First-principles data

Osmium impurity atoms dissolved in HfC (space group #225) (rich limits set by the pure elements or spontaneous vacancies, ignoring other compounds) was studied in PBEsol on r2SCAN geometries (remark: the same calculation in r2SCAN missed its lab check; this route is in doubt), where its equilibrium activation energy of diffusion by Hf vacancies, from its most stable site (Hf-rich) equals 12.38 eV and its equilibrium activation energy of diffusion by Hf vacancies, from its most stable site (C-rich) equals 11.17 eV.